Calculated properties

[harmonic transition-state theory on rev-vdW-DF2] NH* → H* + N* on NH-precovered Rh(211) (9.4 NH/nm²), in-plane cell area 1.07 nm² (remark: this method missed its lab check on clean surfaces' barriers; the layer rearranges into a higher form than its reference, and a lower one may exist): log10(k_rev/s⁻¹) at 300 °C, per site at unit coverages = 8.9
[DFT (r2SCAN)] wurtzite GaN, As incorporated on the N sublattice next to a vacant N site, spin magnetic moments of 1 and 0 μB in charge states +2 and +1, respectively (remark: one charge is never the lowest (negative U); one charge would lose its carrier to a band; from an extrapolated curve; such barriers missed their lab check, and real ones can be far lower): classical electron-capture energy barrier from the crossing of the configuration-coordinate curves, initial charge +2 = 0.94 eV, E_b (Marcus), electron capture, q = +2 = 1.49 eV, hole capture barrier from Marcus theory (initial charge state +1) = 0.18 eV
[transition-state theory on rev-vdW-DF2 with r²SCAN+rVV10's prefactor] a single Zr adatom on monolayer h-BN (remark: the same calculation in r2SCAN+rVV10 missed its lab check on barriers; a closer site of lower spin may have been missed): hopping rate per path in the easiest direction at 25 °C = 2.1e+08 s⁻¹, hopping rate per path in the easiest direction at 100 °C = 1.4e+09 s⁻¹, hopping rate per path in the easiest direction at 250 °C = 1.3e+10 s⁻¹, hopping rate per path in the easiest direction at 400 °C = 4.3e+10 s⁻¹
[HSE06-D3(BJ)//r²SCAN+rVV10 with a CCSD(T) cluster correction] (111) face of silicon with all top-layer atoms singly terminated by OH, etch step (*Si)3Si(OH) + HF(g) + H2O(g) → (*Si)3SiF + H2O(g) + H2O(g) (HF replacing OH, with H2O as the proton's relay), simulation cell of 1.15 nm² (remark: r2SCAN+rVV10 missed its lab check on barriers; a higher saddle may lie on the way): E_a (from the adsorbed state) = 1.06 eV, TS energy relative to isolated reactants = -0.41 eV, E(TS) − E(adsorbed products) = 0.95 eV, maximum energy increase from any state to any later state along the reaction path, counting desorption = 1.18 eV
[RPBE//rev-vdW-DF2] elementary step SiH2I2* → SiH2I* + I* on the Cl-precovered (8.9 per nm²) Si-terminated IrSi(011) surface, axes b < a < c, in-plane cell area 1.57 nm² (remark: DFT didn't follow the whole path; it binds differently on the clean surface; the clean surface's value is doubtful): change in transition-state energy from the clean surface, with both energies relative to the gas = 2.06 eV
[DFT (r2SCAN)] zinc-blende ZnS (F-43m), Al incorporated on the Zn sublattice next to an interstitial H atom, charge 0, C3v symmetry, local vibrational mode: the 5th highest of 5, in a phonon gap: mode kinetic energy fraction on the defect Al = 0.36, normalized kinetic energy distribution (KED) weight in the mode for a neighboring S atom 2.58 Å away from the defect's Al = 0.23, proportion of the vibrational mode's kinetic energy carried by an S neighbour 2.31 Å away from the Al of the defect (greatest share of 3 such neighbours) = 0.04, proportion of the vibrational mode's kinetic energy carried by an S neighbour 2.31 Å away from the Al of the defect (2nd greatest share of 3 such neighbours) = 0.03, mode kinetic energy fraction on S at 2.31 Å from the defect Al atom (3rd highest value among 3 such neighbors) = 0.03, angle of the mode eigenvector to a ⟨111⟩ axis at the defect's aluminum atom = 2 °
[HSE06-D3(BJ)//r²SCAN+rVV10 with a ωB97M-V cluster correction] F/Ge(100)-(2×1) with F-Ge-Ge-F dimers, etch step (*Ge)2GeF2 + HCl(g) → (*Ge)GeClF2 + *GeH (HCl breaking the Ge-Ge back bond; once the site has reacted with 1 F2), simulation cell of 1.28 nm² (remark: not checked against measurements): energy change on adsorption of the intact reactant (negative if bound) = -0.31 eV, E_rxn (product minus isolated reactants) = -0.12 eV
[PBEsol on HSE06 geometries] HfZrO4 (Pc), Ga incorporated on the Hf sublattice next to Ta incorporated on the Hf sublattice, polar orthorhombic phase, Hf and Zr in alternate (001) planes, charge -1, spin 1/2, about C1 symmetry, nucleus: Ga with 6 O at 1.94 to 2.24 Å, part of the defect, 3.69 Å from the atom with the most spin: ⁶⁹Ga quadrupole coupling constant = 8.60 MHz, atomic spin population (Voronoi partitioning) = 0.002 electrons
[DFT (LDA)] 6-layer MoS2 with AbA BcB CaC AbA BcB AbA stacking, stacking order: bottom → top, anions: uppercase (remark: not checked against measurements): interplanar spacing across the van der Waals gap between layers 1 and 2 from the bottom = 2.889 angstrom, interplanar spacing across the van der Waals gap between layers 2 and 3 from the bottom = 2.894 angstrom, interplanar spacing across the van der Waals gap between layers 3 and 4 from the bottom = 2.895 angstrom, interplanar spacing across the van der Waals gap between layers 4 and 5 from the bottom = 2.894 angstrom, interplanar spacing across the van der Waals gap between layers 5 and 6 from the bottom = 2.889 angstrom
[DFT (r2SCAN)] InGaZnO4 with an amorphous structure, O atom (neighbours Ga at 1.90 Å (which has 5 O), Ga at 1.94 Å (5 O), Ga at 2.07 Å (5 O), In at 2.17 Å (5 O); 2.34 Å from the defect) at an O vacancy with one H 2.9 Å away (charge 0; as H on metal; the missing O was bonded to 3 In and 1 Ga; the metals nearest to the vacant site are In at 1.8 Å, In at 2.2 Å, Ga at 2.2 Å, In at 3.4 Å and In at 3.6 Å) (remark: a learned potential made the glass; it may ionize in a larger cell; this form is never the stable one in HSE06): atomic s spin population ρ_s in the PAW sphere = 0.007 electrons, n_p↑ − n_p↓ within the atomic PAW sphere = 0.044 electrons
[HSE06 on r²SCAN geometries] amorphous In-Ga-Zn-O (In:Ga:Zn = 1:3:6), Zn atom (bonded to 4 O; 2.56 Å from the defect) at interstitial H (charge -1; as a hydroxyl; nearest metals Ga at 2.3 Å, Zn at 2.3 Å, Zn at 2.6 Å, Zn at 2.7 Å and Zn at 2.8 Å) (remark: such values missed their lab check; a learned potential made the glass; metals trap two of the electrons, and in HSE06 such forms are almost never as stable as charge +1): C_Q (e²qQ/h) of ⁶⁷Zn = -21.3 MHz
[ωB97M-V/SMD//B3LYP-D4] Zr-O bond breaking by H3PO4(aq) in ZrO2 modeled as a Zr(OH)3-OZr(OH)3 cluster, 1 supplementary explicit water, [etchant] 1 mol/L, the new group coordinating to the metal as the first step (remark: this method missed its lab check; includes the metal's uptake of water; the metal may hold too few waters; forms with a further bridge, which can be much lower, were left out): relative Gibbs energy of TS4 (Zr-O bond breaking, 25 °C, separated reactants set to zero) = -59.6 kJ/mol, product-complex free energy at 25 °C, referenced to the free reactants = -65.6 kJ/mol
[DFT (r2SCAN)] amorphous Ga-Zn oxide (Ga:Zn = 2:1), O atom (bonded to 2 Ga and 1 Zn; 3.44 Å from the defect) at interstitial H (charge -1; as H on metal; nearest metals Zn at 1.6 Å, Ga at 1.8 Å, Ga at 2.9 Å, Zn at 3.1 Å and Zn at 3.2 Å) (remark: such values missed their lab check; a learned potential made the glass; usually not the lowest form at this charge): ¹⁷O quadrupole coupling C_Q (eQV_zz/h) = 6.02 MHz, η_Q = 0.56
[RPBE//rev-vdW-DF2] CH2 on Co/Si-terminated CoSi(100) with 6.8 preadsorbed CH3 per nm², in-plane cell area 1.17 nm² (remark: the same calculation in rev-vdW-DF2 missed its lab check on clean surfaces; the layer rearranges into a higher form than its reference, and a lower one may exist): formation energy referenced to gas-phase CH4 and H2 = 2.07 eV, shift in adsorption energy vs. the clean surface (positive if weaker) = 0.86 eV
[RPBE//r²SCAN+rVV10] α-AlF3(01-12) at its sixfold site, ligand transfer F* + SiHCl(CH3)2 → Cl* + SiHF(CH3)2, which hands Cl to a top Al atom (originally bonded to 6 F), 1.92 nm² cell (remark: r2SCAN+rVV10 missed its lab check on barriers; a lower path may exist; a more strongly bound state lies off this path; the barrier may be largely the molecule's release from another site; the saddle may be that of another motion): highest overall barrier between any state and a later state, with the desorption step counted = 0.87 eV
[r²SCAN+rVV10] short-circuited Mo(110)/Pca2_1-HfO2(001)/Mo(110) heterostructure, 8 cation planes thick, bcc Mo strained to fit the film, abrupt single-domain model, polarization counted from cubic fluorite, with 1 O added for each outermost cation at its top interface, polarized away from the top interface (remark: not checked against measurements): out-of-plane zero-field polarization of the structure at the film center, relative to cubic fluorite = 54.6 μC/cm², electric displacement D at the film center = 54.6 μC/cm², ε_zz at the film center (relative to bulk at the same in-plane lattice) = -0.1 %, mean bulk cation–anion polar displacement along the out-of-plane direction = 0.29 angstrom